{"formula": "P-segregated Rh(111)/Ti(0001) coincidence interface", "case": "1 solute per 1.00 nm², 16:13 surface unit cell match, twist angle 13.9°, Ti strain 1.6% and 1.6%", "xc": "RPBE", "remark": "not checked against measurements; an idealized interface, with no sites tried inside the Ti", "impurity segregation energy from substitutional solution in bulk rhodium, energetically most favourable site (negative if bound) [eV]": -0.93}
{"formula": "fcc Rh Σ11 (113)[1-10] symmetric tilt grain boundary containing Pt solute", "case": "one segregated atom for every 0.84 nm² of boundary", "xc": "RPBE", "remark": "the same calculation in r2SCAN missed its lab check", "impurity segregation energy from substitutional solution in bulk rhodium, energetically most favourable site (negative if bound) [eV]": -0.10}
{"formula": "Zr segregant at the Ti-terminated Rh(111)/TiN(111) coincidence interface", "case": "on the most open Rh position, 1 solute per 1.00 nm², 16:13 surface-cell ratio, 13.9° in-plane rotation, TiN under -0.4% and -0.4% strain", "xc": "DFT (r2SCAN)", "remark": "not checked against measurements; an idealized interface, with no sites tried inside the TiN", "impurity segregation energy with respect to the substitutional position in bulk Rh (negative = attractive) [eV]": 1.73}